Computed values

compound & symmetry & system & method & remark & result \\
\hline
regular Si-O bond near the interface of HfO2/SiO2 on Si0.75Ge0.25(001) strained to Si & - & 0.5 Å into the amorphous SiO2 from interface 1, the upper (001) face of Si0.75Ge0.25 against SiO2, total charge 0, reaction: Si-O + HF → Si-F + H-O & r2SCAN meta-GGA & one path at one site in one model; not checked against measurements & forward reaction barrier 0.96 eV; reverse barrier 0.79 eV; reaction energy 0.18 eV \\
gas-phase ion-pair formation e⁻ + HfMeF3 → HfF3⁺ + CH3⁻ + e⁻ & - & - & B2GP-PLYP-D3(BJ)//ωB97X-D3(BJ) & not checked against measurements & reaction threshold energy from thermochemistry at 0 K 11.51 eV \\
diamond cubic Si & Fd-3m & Al on Si's site, charge -1, Td symmetry, atom: the defect's Al, with 4 Si as neighbours & PBEsol at r2SCAN's lattice & - & highest local vibrational mode (LVM) frequency with only this atom allowed to move (64-site supercell, single-k-point sampling) 342 cm-1 \\
intermediate in the aqueous cleavage of the Zn-O bond of Zn(OH)(H2O)2-OZn(OH)(H2O)2 (a cluster model of an oxide of In, Ga, Zn or Sn, such as IGZO or ITO) by H3PO4 & - & 3 further explicit waters, etchant at 1 mol/L, a path on which the metal first binds the new group; at this point: with the bond whole and a new group other than water on the metal & B3LYP-D4/C-PCM & - & interatomic distance r(Zn-O) for the bond to the departing group 2.001 Å \\
Ge dangling bond back-bonded to two Ge and one O near the GeO$_2$/Ge(001) interface & - & 0.9 Å into the Ge from interface 1, total charge +1, reaction: Ge-H + H on an anion → bare Ge + H2 & HISS + transition-state theory with a kT/h prefactor & one path at one site in one model; not checked against measurements & log10(k$_{rev}$/s⁻¹) with zero-point energy correction at 125 °C 10.8; log10(k$_{rev}$/s⁻¹) with zero-point energy correction at 400 °C 11.9 \\
amorphous Ga-Zn mixed oxide with a molar Ga-to-Zn ratio of 5:1 & - & O atom (bonded to 1 Ga and 2 Zn; 3.45 Å from the defect) at an O vacancy holding two H (charge +2; as one H on metal and a hydroxyl; the missing O was bonded to 2 Ga and 2 Zn; nearest metals Ga at 1.8 Å, Zn at 2.2 Å, Ga at 2.3 Å, Zn at 2.5 Å and Ga at 3.2 Å) & r2SCAN meta-GGA & not checked against measurements; a learned potential made the glass; without the cell's charged background, about 0.2 eV higher per unit of positive charge; with the core hole its sign may differ & initial-state O 1s binding energy relative to the average for oxygen in the defect-free film -0.19 eV; defect-induced initial-state shift in the O 1s binding energy of the same atom 0.41 eV \\
Br atom loss from gaseous SiH$_2$FBr to form SiH$_2$F & - & - & r2SCAN-D4//ωB97X-D3(BJ) & not checked against measurements & BDE(0 K) 4.07 eV \\
amorphous Ga-Zn oxide (Ga:Zn = 1:1) & - & O atom (bonded to 1 Ga and 3 Zn; 3.30 Å from the defect) at interstitial H (charge -1; as a hydroxyl; nearest metals Zn at 2.5 Å, Ga at 2.6 Å, Zn at 2.6 Å, Zn at 2.6 Å and Zn at 2.6 Å) & LAK on r2SCAN geometries & such values missed their lab check; a learned potential made the glass; it may ionize in a larger cell; metals trap two of the electrons, and in HSE06 such forms are almost never as stable as charge +1; includes a lasting rearrangement of the glass & ¹⁷O C_Q 2.91 MHz \\
the gas-phase dissociation RuMe(CO)2 → RuMe(CO) + CO & - & - & B2GP-PLYP-D3(BJ)//ωB97X-D3(BJ) & not checked against measurements & BDE(0 K) 1.74 eV \\
wurtzite AlN & P63mc & interstitial O, charge -1, spin 1/2, about Cs symmetry, nucleus: Al with 5 N at 1.92 to 2.05 Å, 2.05 Å from the atom with the most spin & HSE06 hybrid DFT & this charge is never the stable one; the isotropic part lacks core polarization & isotropic ²⁷Al HFCC -17.2 MHz; axial part b of the aluminum-27 hyperfine interaction (A∥ = A$_{iso}$ + 2b) 5.10 MHz \\
silicon carbide & P6$_3$mc & nickel replacing silicon at the carbon-core 90° Shockley partial basal dislocation, 4H polytype, Burgers vector 1/3⟨1-100⟩, line along ⟨11-20⟩, glide plane (0001), core structure: glide set, with the double-period reconstruction, one defect per 12.3 Å of line & HSE06 on r2SCAN geometries & not checked against measurements & Fermi level above the bulk VBM at which the defect in the bulk changes between charge states -1 and -2 2.28 eV \\
α-Al2O3 & R-3c & C on Al's site next to a vacancy of Al, charge +2, spin 2, about C1 symmetry, nucleus: Al with 6 O at 1.89 to 1.94 Å, part of the defect, 3.69 Å from the atom with the most spin & DD-PBE0 on HSE06 geometries & the ground state is unsure; the isotropic part lacks core polarization & isotropic ²⁷Al HFCC -0.16 MHz; axial part b of the aluminum-27 hyperfine interaction (A∥ = A$_{iso}$ + 2b) 0.20 MHz \\